Compound, Space group, Method, Density of states within about 0.4 eV of the Fermi level [states/eV per atom]
monoclinic Ga4PtY, P21/m, r2SCAN meta-GGA, 0.248